First-principles data

With r2SCAN+rVV10, for the best-conducting or the mean polarisation, we obtain for Li3H2 [R-3m] a photon energy at which the imaginary part of the interband dielectric function reaches 1 (highest-conductivity polarization or polarization average) of 2.72 eV and an energy ħω_pl of the lowest plasma resonance (highest-conductivity or mean polarisation) of 2.09 eV.

Calculations on the (001) face of Cu$_2$ZnSiTe$_2$Se$_2$ [No. 42] with r2SCAN+rVV10 (remark: may be polar) yield a γ$_{surf}$ of 1.01 J/m².

Calculations on Ca$_3$As$_2$P [No. 189] with r2SCAN+rVV10 yield a lattice contribution to the thermal conductivity along a at 300 K (Boltzmann transport, r2SCAN functional) of 4.51 W m⁻¹ K⁻¹, a κ$_L$ along b at 300 K (r2SCAN, phonon BTE) of 4.51 W m⁻¹ K⁻¹, a c-axis lattice thermal conductivity at 300 K from the Boltzmann transport equation with r2SCAN of 5.29 W m⁻¹ K⁻¹, a phonon mean free path at 50% cumulative lattice thermal conductivity at 300 K (BTE, r2SCAN) of 43.4 nm, a mean κ$_{lat}$ at 300 K with no phonon–isotope scattering (r2SCAN phonon BTE) of 4.80 W m⁻¹ K⁻¹ and a proportion of heat-carrying phonon scattering due to four-phonon interactions in an r2SCAN BTE calculation at 300 K of 4.6 %.

Calculations on Mg$_8$V$_5$O$_{16}$ [No. 1] with r2SCAN+U (remark: the magnetic order is undecided) yield a largest atomic magnetic moment of 1.50 μB, a magnetic polarization J of 0.00 T and a ferromagnetic stabilization energy relative to the lowest competing magnetic order of -27 meV per magnetic atom.

Calculations on AlGeTe$_3$ [No. 162] (temperature: 300, mass of: Al, mass: 114.8) with Boltzmann equation in r2SCAN+rVV10, with Al's mass set to 114.8 yield an orientation-averaged phonon thermal conductivity at 300 K from the Boltzmann transport equation using r²SCAN and a modified mass for one element of 2.84 W m⁻¹ K⁻¹, a lattice thermal conductivity along the most conductive direction at 300 K (BTE, r2SCAN, atomic mass of one element changed) of 3.81 W m⁻¹ K⁻¹, a minimum over directions of the lattice thermal conductivity κ$_l$ at 300 K from r2SCAN Boltzmann transport with mass substitution on one element of 0.92 W m⁻¹ K⁻¹, a ratio of κ$_{ph}$ along the most conductive direction to that along the least conductive at 300 K with one element assigned a different mass (Boltzmann transport, r²SCAN meta-GGA) of 4.12, a direction-averaged κ$_L$ at 300 K without isotope scattering (r2SCAN phonon BTE, modified atomic mass for one element) of 2.88 W m⁻¹ K⁻¹ and a mean relative phonon linewidth at 300 K (BTE, r2SCAN, one element's mass changed) of 1.87 %.

With r2SCAN+rVV10, we obtain for Cu$_2$SiTe$_3$ [No. 9] a lattice contribution to the thermal conductivity along a at 300 K (Boltzmann transport, r2SCAN functional) of 7.23 W m⁻¹ K⁻¹, a κ$_L$ along b at 300 K (r2SCAN, phonon BTE) of 6.78 W m⁻¹ K⁻¹, a c-axis lattice thermal conductivity at 300 K from the Boltzmann transport equation with r2SCAN of 7.03 W m⁻¹ K⁻¹, a phonon mean free path at 50% cumulative lattice thermal conductivity at 300 K (BTE, r2SCAN) of 152.4 nm, a mean κ$_{lat}$ at 300 K with no phonon–isotope scattering (r2SCAN phonon BTE) of 7.10 W m⁻¹ K⁻¹ and a proportion of heat-carrying phonon scattering due to four-phonon interactions in an r2SCAN BTE calculation at 300 K of 13.0 %.

With r²SCAN, we obtain for the (0001) face of Mg$_3$Pd [No. 194] a γ$_{surf}$ of 0.86 J/m².

With r²SCAN, we obtain for the (10-1) surface of BiInTa2O8 [P-1] a γ$_{surf}$ of 0.91 J/m².

Calculations on chalcopyrite zinc silicon diphosphide with r2SCAN with the gap of HSE06, with independent particles yield a k$_{film}$(193 nm) of 2.77 and a film n at 193 nm of 2.20.

With r²SCAN, we obtain for CoPt2 [I41/amd] a D$_{calc}$ of 17.53 g/cc, an energy relative to the most stable decomposition products of 26 meV/atom, an E$_{coh}$ of 5.49 eV per atom and a total density of states (TDOS) at E$_F$ of 0.80 per eV per atom.

With r²SCAN, we obtain for MgFeCrO$_4$ [No. 74] a G-modulus of 72 GPa and a Young's modulus of elasticity of 190 GPa.

Calculations on the (210) face of B2 YMg with r²SCAN yield a γ$_{surf}$ of 1.12 J/m².

Calculations on Sr$_3$Sb$_2$Te$_2$S$_4$ [No. 166] with AMSET (on r2SCAN's bands) yield an electron mobility (μ$_e$) in the PD of 63.1 cm2/V·s and a mobility μ$_p$ of holes in the photodiode material of 4.4 cm2/V·s.

With r2SCAN, for the best-conducting or the mean polarisation, we obtain for Y$_2$AuAl [No. 38] (remark: above a zero of ε1 at 3.38 eV that is too damped to count) an energy ħω_pl of the lowest plasma resonance (highest-conductivity or mean polarisation) of 12.72 eV.

Calculations on Sc$_2$TeS$_2$ [No. 71] with Boltzmann equation in r2SCAN+rVV10 yield a fraction of the phonon thermal conductivity carried by interband tunneling at 300 K (r2SCAN BTE) of 2.33 %, a lattice thermal conductivity anisotropy ratio κ$_{max}$/κ$_{min}$ at 300 K (BTE, r2SCAN) of 1.55, a lowest directional κ$_L$ at 300 K (r2SCAN, phonon BTE) of 5.33 W m⁻¹ K⁻¹, an average phonon linewidth-to-frequency ratio at 300 K from the Boltzmann transport equation with r2SCAN of 2.98 % and an isotropic average of the lattice thermal conductivity tensor at 300 K (Boltzmann transport, r2SCAN meta-GGA) of 6.83 W m⁻¹ K⁻¹.

Calculations on Li2PdO2 [Immm] with strained cells' levels (r2SCAN, without spin-orbit coupling) yield a hole deformation potential of 1.7 eV.